When C in place of O in the a-SiO$_2$ stack between W(110) electrodes, with an added 1.8 O/nm² (1.2 Å from the electrode's outer plane at interface 1, at a site bonded to 1 Si + 2 W, 8.8×10¹³ per cm²) is calculated with r2SCAN meta-GGA (remark: one site in one model), the electron transfer to the electrode from the defect (QTAIM/Bader), number of electrons is -0.48, the shortest bond distance from the C atom, to a neighboring Si is 1.85 angstrom and the atoms-in-molecules (AIM) net charge on the carbon atom is -1.89 e.
We ran r2SCAN meta-GGA on H substituting for O in a TaC(001)/monoclinic HfO$_2$(001)/TaC(001) stack (1.9 Å from the electrode's outer plane at interface 1, at a site bonded to 2 Hf + 1 Ta, 7.5×10¹³ per cm²) (remark: one site in one model; includes another atom's leaving its site) and found that its electron transfer to the electrode from the defect (QTAIM/Bader), number of electrons is 0.43, its shortest bond distance from the H atom, to a neighboring Hf is 1.99 angstrom and its atoms-in-molecules (AIM) net charge on the hydrogen atom is -0.62 e.
We ran HSE06 hybrid DFT on O_i in an amorphous-SiO$_2$ stack bounded by Ru(0001) electrodes, with 1.1 more O atoms per nm² (1.2 Å from the electrode's outer plane at interface 1, 10.5×10¹³ per cm²) (remark: one site in one model; only metastable here; run without spin) and found that its electron transfer to the electrode from the defect (QTAIM/Bader), number of electrons is -0.87, its shortest bond distance from the O atom, to a neighboring Ru is 2.01 angstrom and its atoms-in-molecules (AIM) net charge on the oxygen atom is -0.89 e.
We ran r2SCAN meta-GGA on Mo(110)/m-HfO$_2$(010)/Mo(110) stack with an interstitial O (1.5 Å from the electrode's outer plane at interface 1, 9.4×10¹³ per cm²) (remark: one site in one model) and found that its electron transfer to the electrode from the defect (QTAIM/Bader), number of electrons is -0.95, its shortest bond distance from the O atom, to a neighboring Hf is 2.1 angstrom and its atoms-in-molecules (AIM) net charge on the oxygen atom is -1.35 e.
When Cl substituting for O in a TaN(001)/monoclinic HfO$_2$(001)/TaN(001) stack (2.2 Å from the electrode's outer plane at interface 1, at a site bonded to 2 Hf + 1 Ta, 7.5×10¹³ per cm²) is calculated with LAK (remark: one site in one model), the electron transfer to the electrode from the defect (QTAIM/Bader), number of electrons is 0.24 and the atoms-in-molecules (AIM) net charge on the chlorine atom is -0.79 e.
When H in place of O in the a-Al$_2$O$_3$ stack between W(110) electrodes, with an added 6.2 O/nm² (1.5 Å from the electrode's outer plane at interface 1, at a site bonded to 1 Al + 3 W, 8.8×10¹³ per cm²) is calculated with r2SCAN meta-GGA (remark: one site in one model; the defect moves or rebonds away from this site), the electron transfer to the electrode from the defect (QTAIM/Bader), number of electrons is 0.63, the shortest bond distance from the H atom, to a neighboring W is 1.76 angstrom and the atoms-in-molecules (AIM) net charge on the hydrogen atom is -0.61 e.
We ran HSE06 hybrid DFT on Cl on the O site of o-Hf$_{0.5}$Zr$_{0.5}$O$_2$ sandwiched between TiN(111) electrodes having 5.6 more O per nm² (1.5 Å from the electrode's outer plane at interface 1, at a site bonded to 2 Hf + 3 Ti, 6.3×10¹³ per cm²) (remark: one site in one model; run without spin) and found that its electron transfer to the electrode from the defect (QTAIM/Bader), number of electrons is 0.51 and its atoms-in-molecules (AIM) net charge on the chlorine atom is -0.83 e.
When H_O in a stack of (010)-oriented m-ZrO$_2$ between (001)-oriented TiN electrodes (1.8 Å from the electrode's outer plane at interface 1, at a site bonded to 1 Ti + 2 Zr, 9.2×10¹³ per cm²) is calculated with DFT (PBEsol) (remark: one site in one model), the electron transfer to the electrode from the defect (QTAIM/Bader), number of electrons is 0.26 and the atoms-in-molecules (AIM) net charge on the hydrogen atom is -0.61 e.
We ran DFT (PBEsol) on interstitial N in a TiN(001)/m-HfO$_2$(010)/TiN(001) stack (2.1 Å from the electrode's outer plane at interface 1, 9.4×10¹³ per cm²) (remark: one site in one model; the defect moves or rebonds away from this site) and found that its electron transfer to the electrode from the defect (QTAIM/Bader), number of electrons is -1.29 and its atoms-in-molecules (AIM) net charge on the nitrogen atom is -1.71 e.
We ran LAK on H_O point defect in a-Al$_2$O$_3$ sandwiched by Ru(0001) contacts (1.1 Å from the electrode's outer plane at interface 1, at a site bonded to 2 Al + 1 Ru, 10.5×10¹³ per cm²) (remark: one site in one model; the defect moves or rebonds away from this site) and found that its electron transfer to the electrode from the defect (QTAIM/Bader), number of electrons is 0.90 and its atoms-in-molecules (AIM) net charge on the hydrogen atom is -0.38 e.
We ran LAK on C_O in the TiN(001)/a-Al$_2$O$_3$/TiN(001) stack with 5.2 excess O per nm² (2.0 Å from the electrode's outer plane at interface 1, at a site bonded to 2 Al + 1 Ti, 8.6×10¹³ per cm²) (remark: one site in one model) and found that its electron transfer to the electrode from the defect (QTAIM/Bader), number of electrons is -0.22 and its atoms-in-molecules (AIM) net charge on the carbon atom is -1.73 e.
When interstitial O in a stack of monoclinic HfO2(010) between W(110) electrodes with 5.6 more O per nm² (1.5 Å from the electrode's outer plane at interface 1, 9.4×10¹³ per cm²) is calculated with DFT (PBEsol) (remark: one site in one model), the electron transfer to the electrode from the defect (QTAIM/Bader), number of electrons is -0.95 and the atoms-in-molecules (AIM) net charge on the oxygen atom is -1.16 e.
We ran HSE06 hybrid DFT on Mg substituting for Hf in a Ti$_3$AlC(001)/monoclinic HfO$_2$(001)/Ti$_3$AlC(001) stack (2.9 Å from the electrode's outer plane at interface 1, at a site bonded to 6 O, 7.5×10¹³ per cm²) (remark: one site in one model; run without spin) and found that its electron transfer to the electrode from the defect (QTAIM/Bader), number of electrons is -0.32 and its atoms-in-molecules (AIM) net charge on the magnesium atom is 1.76 e.
We ran DFT (PBEsol) on H on O's site in a stack of monoclinic HfO2(010) between Pt(111) electrodes (1.7 Å from the electrode's outer plane at interface 1, at a site bonded to 2 Hf + 1 Pt, 9.4×10¹³ per cm²) (remark: one site in one model) and found that its electron transfer to the electrode from the defect (QTAIM/Bader), number of electrons is 0.67 and its atoms-in-molecules (AIM) net charge on the hydrogen atom is -0.14 e.
We ran LAK on F in place of O in the a-Ta$_2$O$_5$ stack between TiN(001) electrodes (2.0 Å from the electrode's outer plane at interface 1, at a site bonded to 2 Ta + 1 Ti, 8.6×10¹³ per cm²) (remark: one site in one model; includes another atom's leaving its site) and found that its electron transfer to the electrode from the defect (QTAIM/Bader), number of electrons is 0.43 and its atoms-in-molecules (AIM) net charge on the fluorine atom is -0.81 e.
When Al on Si's site in a stack of amorphous SiO2 between TaN(001) electrodes with 4.0 more O per nm² (2.4 Å from the electrode's outer plane at interface 1, at a site bonded to 4 O, 8.0×10¹³ per cm²) is calculated with DFT (PBEsol) (remark: one site in one model; the defect moves or rebonds away from this site; includes another atom's leaving its site), the electron transfer to the electrode from the defect (QTAIM/Bader), number of electrons is -0.23 and the atoms-in-molecules (AIM) net charge on the aluminum atom is 2.56 e.
When interstitial O atom in a symmetric Mo(110)/amorphous Al$_2$O$_3$/Mo(110) structure (2.1 Å from the electrode's outer plane at interface 1, 8.9×10¹³ per cm²) is calculated with LAK (remark: one site in one model), the electron transfer to the electrode from the defect (QTAIM/Bader), number of electrons is -0.51 and the atoms-in-molecules (AIM) net charge on the oxygen atom is -1.65 e.
When Mo on Si's site in a stack of amorphous SiO2 between Mo(110) electrodes with 1.8 more O per nm² (2.4 Å from the electrode's outer plane at interface 1, at a site bonded to 4 O, 8.9×10¹³ per cm²) is calculated with DFT (PBEsol) (remark: one site in one model; includes another atom's leaving its site), the electron transfer to the electrode from the defect (QTAIM/Bader), number of electrons is -0.72 and the atoms-in-molecules (AIM) net charge on the molybdenum atom is 1.21 e.
We ran DFT (PBEsol) on F occupying one O lattice site in an orthorhombic-phase Hf$_{0.5}$Zr$_{0.5}$O$_2$ stack with W(001) contacts on both sides (2.1 Å from the electrode's outer plane at interface 1, at a site bonded to 2 Hf + 1 W, 7.5×10¹³ per cm²) (remark: one site in one model) and found that its electron transfer to the electrode from the defect (QTAIM/Bader), number of electrons is 0.27 and its atoms-in-molecules (AIM) net charge on the fluorine atom is -0.81 e.
We ran LAK on interstitial H in a stack of amorphous HfO2 and amorphous SiO2 between TiN(001) electrodes with 1.7 more O per nm² (10.9 Å from the electrode's outer plane at interface 1 (with the amorphous HfO2) and 1.4 Å from the boundary between the oxides, in the amorphous HfO2, 8.6×10¹³ per cm²) (remark: one site in one model) and found that its electron transfer to the electrode from the defect (QTAIM/Bader), number of electrons is -0.52 and its atoms-in-molecules (AIM) net charge on the hydrogen atom is -0.58 e.